We ran DFT (PBEsol) on ZrWO4 (I41/amd) and found that its elastic constant C33 is 520.0 GPa, its elastic constant C44 is 100.5 GPa, its Poisson's ratio (Hill average) is 0.348, its longitudinal speed of sound in a polycrystal is 6.752 km/s, its transverse speed of sound in a polycrystal is 3.261 km/s and its elastic Debye temperature is 502.1 K.

When ZrPdSn (P63/mmc) is calculated with DFT (PBEsol), the elastic constant C33 is 182.1 GPa, the elastic constant C44 is 51.57 GPa, the Poisson's ratio (Hill average) is 0.318, the longitudinal speed of sound in a polycrystal is 4.820 km/s, the transverse speed of sound in a polycrystal is 2.491 km/s and the elastic Debye temperature is 312.4 K.

We ran DFT (LDA) on Al2TeSe4 (I4/m) and found that its elastic constant C33 is 97.36 GPa, its elastic constant C44 is 21.83 GPa, its Poisson's ratio (Hill average) is 0.172, its longitudinal speed of sound in a polycrystal is 3.559 km/s, its transverse speed of sound in a polycrystal is 2.241 km/s and its elastic Debye temperature is 254.3 K.

We ran HSE03 on Ca2PdIn8 (P4/mmm) and found that its elastic constant C33 is 72.02 GPa, its elastic constant C44 is 26.56 GPa and its Poisson's ratio (Hill average) is 0.293.

We ran DFT (PBEsol) on YIr4Ga6 (I-42m) and found that its elastic constant C33 is 226.0 GPa, its elastic constant C44 is 34.05 GPa, its Poisson's ratio (Hill average) is 0.391, its longitudinal speed of sound in a polycrystal is 4.277 km/s, its transverse speed of sound in a polycrystal is 1.813 km/s and its elastic Debye temperature is 234.2 K.

When InB4N4P (R3m) is calculated with hybrid DFT (HSE06), the elastic constant C33 is 588.8 GPa, the elastic constant C44 is 126.5 GPa and the Poisson's ratio (Hill average) is 0.272.

We ran DFT (PBEsol) on Ag2CuAl2 (R3m) and found that its elastic constant C33 is 204.8 GPa, its elastic constant C44 is 43.40 GPa, its Poisson's ratio (Hill average) is 0.325, its longitudinal speed of sound in a polycrystal is 4.882 km/s, its transverse speed of sound in a polycrystal is 2.487 km/s and its elastic Debye temperature is 334.2 K.

We ran DFT (PBEsol) on PdNi2Si4 (R-3m) and found that its elastic constant C33 is 355.9 GPa, its elastic constant C44 is 77.23 GPa, its Poisson's ratio (Hill average) is 0.330, its longitudinal speed of sound in a polycrystal is 6.633 km/s, its transverse speed of sound in a polycrystal is 3.343 km/s and its elastic Debye temperature is 469.1 K.